First-principles data

At the WC level, NiAs-type CrTe (P63/mmc) shows a DOS within ~0.4 eV of EF of 0.676 states/eV per atom, a spin polarization ratio near the Fermi energy of 33.30 % and a maximum atom-resolved spin moment of 3.046 μB. In experiments on it, the ordered moment is 2.45 μB (NiAs type, for Cr).